gas-phase reaction Ru(C2H5)Cp(CO)2 + cyclo[CH2SiH2CH2SiH2] → Ru(CH2SiH2CH2SiH2CH2CH3)Cp(CO)2, second reactant: a molecular model of a carbosilane ring of two Si; surface modeled: a low-k organosilicate | transition-state theory with Eckart tunneling on PBE0-D3(BJ)//ωB97X-D3(BJ) (remark: not checked against measurements; part of the path wasn't followed, so the barrier may be higher) | log10 of the rate constant in cm³ molecule⁻¹ s⁻¹ (100 °C, high-pressure limit): -46.0 | log10 of the rate constant in cm³ molecule⁻¹ s⁻¹ (200 °C, high-pressure limit): -39.6 | log10 of the rate constant in cm³ molecule⁻¹ s⁻¹ (300 °C, high-pressure limit): -35.4 | log10 of the rate constant in cm³ molecule⁻¹ s⁻¹ (400 °C, high-pressure limit): -32.4
a-TiO₂ substrate with 4.1 OH per nm² after the Ru(PhEt)(Et-chd) precursor has reacted with a surface O-H group to give bound O-Ru(PhEt)(Et-chd·H), reaction Ru(PhEt)(Et-chd·H)* + H2 → Ru(Et-chd·H)(H2)* + PhEt (with the co-reactant's H-H bond parted), A = 1.46 nm² per cell | r2SCAN+rVV10 (remark: not checked against measurements; one patch of a glass that a learned potential made; the precursor's own reaction is doubtful) | reaction energy (from the separated reactants to the separated products): 0.93 eV
clean (110) surface of molybdenum, C atom (in C2H5Zn; bonded to 3 H and C) of the adsorbed product of the step ZnEt2 → ZnEt* + Et*, at a coverage of 0.89/nm² | r2SCAN on r2SCAN+rVV10 geometries (remark: the product may have lower forms; a charge-transfer final state, so the main line may lie higher) | Bader charge of C (with the core hole, counting its charge): -1.10 e | adsorbate's gain of Bader electrons with the core hole (which overstates the charge transfer): 0.56
dissociative electron capture by gaseous CHFCl₂ to give CFCl₂ + H⁻ | B2GP-PLYP-D3(BJ)//ωB97X-D3(BJ) (remark: not checked against measurements) | thermochemical threshold energy at 0 K: 3.52 eV
incorporated water (one molecule, as H2O or two hydroxyls) in amorphous In-Ga-Zn-O with [In]:[Ga]:[Zn] = 3:2:1, at a site beside a void where it rests at charge 0 as two hydroxyls, with O bonded to In at 2.11 Å, In at 2.14 Å, and O bonded to Zn at 1.99 Å, In at 2.06 Å | DD-PBE0 (remark: a learned potential made the glass; not checked against measurements, and a related check on crystals missed; one site in one model) | energy as two hydroxyls less that as the whole molecule: -0.36 eV
reduced-density amorphous InGaZnO₄ (ρ = 5.24 g cm⁻³), O atom (bonded to 2 In and 1 Ga at 1.81 to 2.31 Å), non-defective cell, melt-quench realization 3 | DFT (r2SCAN) (remark: such values missed their lab check; a learned potential made the glass) | quadrupole coupling C_Q of ¹⁷O: 5.49 MHz | field-gradient asymmetry η: 0.36
Re₃Ge₇ [Cmcm], r2SCAN-optimized geometry with lattice parameters a < b < c | r2SCAN+SOC | ballistic conductance per area (across the (001) plane): 0.0628 ×10¹⁵ S/m² | ballistic conductance per area (across the (100) plane): 0.160 ×10¹⁵ S/m² | ballistic conductance per area (across the (010) plane): 0.0718 ×10¹⁵ S/m² | ballistic conductance per area (across the (110) plane): 0.151 ×10¹⁵ S/m² | ballistic conductance per area (across the (101) plane): 0.159 ×10¹⁵ S/m² | ballistic conductance per area (across the (011) plane): 0.0697 ×10¹⁵ S/m²
gaseous Zr(MeCp)Me(OMe)⁻, singlet, anion of: methoxo(methyl)(methylcyclopentadienyl)zirconium | ωB97X-D3(BJ) | Hirshfeld charge on the Zr atom: 0.23 e | Hirshfeld charge on the methylcyclopentadienyl ligand: -0.52 e | Hirshfeld charge on the methyl ligand: -0.37 e | Hirshfeld charge on the methoxo ligand: -0.35 e
TaCl₅/Ge(100)-(2×1)-Cl (one Cl bonded to each dimer atom), undissociated, 0.78 molecules/nm² | rev-vdW-DF2//r2SCAN+rVV10 (remark: not checked against measurements) | adsorption energy (negative if bound): -0.35 eV
gas-phase abstraction Al(CH3CH(CH3)O)(CH3)2 + CH3 → Al(CH3CH(CH3)O)(CH2)(CH3) + CH4 | PBE0-D3(BJ)//ωB97X-D3(BJ) (remark: the same calculation in ωB97M-V missed its lab check on activation energies) | activation enthalpy at 298 K (from separated reactants, doublet path): 31.5 kJ/mol
coherent Fe/TiC(100) film-substrate system, with Fe strained to the bare substrate | r2SCAN+rVV10 (remark: this method missed its lab check on wetting) | energy per atom to add monolayer 1 from the unstrained bulk metal (negative if it wets): 0.97 eV | energy per atom to add monolayer 2 from the unstrained bulk metal: -0.37 eV | energy per atom to add monolayer 3 from the unstrained bulk metal: 0.21 eV | change in surface energy from the first monolayer, against the bulk metal: 1.67 J/m² | binding energy per atom of the first monolayer against free atoms (positive if bound): 3.91 eV
the aqueous equilibrium [Ta(O2)(OH)3(H2O)2] + H2O2 ⇌ [Ta(O2)2(OH)(H2O)3] + H2O, ligand, in any protonation state: peroxide | ωB97M-V/SMD//B3LYP-D4 with no outer waters (remark: not checked against measurements, and ωB97M-V/SMD's mean absolute error on binding constants is 8.1 log units) | log10 of the equilibrium constant at 25 °C: -0.3 | standard Gibbs energy of reaction at 25 °C: 1.5 kJ/mol
Ru(CH₃CH)(ads) → Ru(ads) + CH₃CH(ads) on Ru(101̄1) | harmonic transition-state theory on optB88-vdW//rev-vdW-DF2 (remark: the same calculation in rev-vdW-DF2 missed its lab check on barriers; an earlier saddle may be higher) | log10 of the forward rate constant in s⁻¹ (200 °C): 10.3 | log10 of the forward rate constant in s⁻¹ (300 °C): 10.8 | log10 of the forward rate constant in s⁻¹ (400 °C): 11.1 | log10 of the backward rate constant in s⁻¹ (300 °C, per site at unit coverages): 8.0
the aqueous cleavage of the Si-Br bond of SiH2(SiH3)-Br (a cluster model of silicon after a halogen's etch) by water, 3 further explicit waters, in pure water, associative path | ωB97M-V/C-PCM//B3LYP-D4 (remark: this method missed its lab check; rough, as its top isn't a saddle) | Gibbs energy barrier at 25 °C (largest rise from the reactants or any minimum reached first): 28.2 kJ/mol | log10 of the Eyring rate per bond in s⁻¹ (25 °C, in pure water): 7.9
a-Al₂O₃ with a surface OH coverage of 7.2 per nm², reaction O-H* + Mo(NtBu)2(NMe2)2 → O-Mo(NtBu)2(NMe2)* + HNMe2 (Mo(NtBu)2(NMe2)2 = bis(tert-butylimido)bis(dimethylamido)molybdenum) at a full inhibitor layer of ethanol (bound by EtOH + OH* → C2H5O* + H2O; 5.4 per nm²), cell footprint 1.11 nm², gas pressure set to 10 Pa | transition-state theory on r2SCAN+rVV10 (remark: not checked against measurements; a surface atom is drawn up, over an unknown barrier; an unconfirmed saddle; crowded by its periodic images; one patch of a glass that a learned potential made; the separated products may be too high; the slab has a lower form; with estimated vibrations) | log10 of the net rate per site in s⁻¹, ignoring competing reactions (150 °C): -28.6 | log10 of the net rate per site in s⁻¹, ignoring competing reactions (250 °C): -24.2 | log10 of the net rate per site in s⁻¹, ignoring competing reactions (350 °C): -21.2
La_Si substitution in the TaN(001)/amorphous SiO₂/TaN(001) sandwich containing 4.0 extra O per nm², in the a-SiO₂ dielectric, 3.7 Å from the terminating plane of the electrode at interface 1, first shell of 4 O, density per area 8.0×10¹³ cm⁻² | DFT (r2SCAN) (remark: one site in one model; includes another atom's leaving its site) | number of Bader electrons that the electrode gains from the defect: -0.37 | length of the La atom's shortest bond, to O: 2.22 Å | Bader charge of the La atom: 2.26 e
platinum dialuminide [Fm3̄m], Clᵢ | DFT (PBEsol) (remark: not checked against measurements; a host atom left its site as it relaxed) | formation energy relative to that of Cl's most stable site (extreme Pt-rich limit, where a native defect costs no energy): 1.83 eV | formation energy relative to that of Cl's most stable site (extreme Al-rich limit, where a native defect costs no energy): 3.02 eV | formation energy relative to that of Cl's most stable site (chemical potentials midway between their two extremes): 2.43 eV
amorphous phase of In-Ga-Zn-O with 4:1:1 cation stoichiometry, O atom (bonded to 2 In and 2 Ga; 2.77 Å from the defect) at an O vacancy holding one H (charge -1; as H on metal; the missing O was bonded to 3 In and 1 Zn; nearest metals Ga at 1.7 Å, In at 1.7 Å, In at 2.5 Å, In at 2.9 Å and Zn at 3.2 Å) | DFT (r2SCAN) (remark: not checked against measurements; a learned potential made the glass; metals trap two of the electrons, and in HSE06 such forms are almost never as stable as charge +1; without the cell's charged background, about 0.2 eV higher per unit of positive charge; with the core hole its sign may differ) | initial-state O 1s binding-energy shift (relative to its element's mean in the defect-free film): 0.12 eV | initial-state O 1s binding-energy shift (relative to the same atom without the defect): -0.05 eV
the gas-phase ion-pair formation e⁻ + HfF4(PMe3) → HfF3(PMe3)⁺ + F⁻ + e⁻ | PBE0-D3(BJ)//ωB97X-D3(BJ) (remark: not checked against measurements) | thermochemical threshold energy at 0 K: 8.81 eV
third intermediate in the aqueous oxidation of the Si-H bond of SiHF2-H by HO2⁻, 3 further explicit waters, etchant at 1 mol/L, multistep oxidation; at this point: adduct | ωB97M-V/SMD//B3LYP-D4 | Si-H Wiberg bond order (bond to the leaving group): 0.85 | intrinsic atomic orbital charge on the central Si: 1.46 e | intrinsic atomic orbital charge on the leaving H: -0.23 e | Si-O Wiberg bond order (new bond): 0.37
gaseous NHF, name: fluorohydridonitrogen | ωB97X-D3(BJ) | harmonic wavenumber (mode 1 of 3 in ascending order): 1100 cm-1 | harmonic wavenumber (mode 2 of 3 in ascending order): 1488 cm-1 | harmonic wavenumber (mode 3 of 3 in ascending order): 3333 cm-1
cubic scandium oxide, Hᵢ, charge +1, C1 symmetry, local vibrational mode: the 3rd highest of 3, a bend or wag of H across its bond to O | HSE06 at r2SCAN's lattice | harmonic wavenumber: 919 cm-1
gaseous GeH2(PMe3), name: dihydrido(trimethylphosphine)germanium | ωB97X-D3(BJ) | zero-point energy: 3.515 eV
gaseous SiFBr, name: bromofluorosilylene | CCSD(T)//ωB97X-D3(BJ) | vertical ionization energy: 10.25 eV | adiabatic ionization energy: 9.87 eV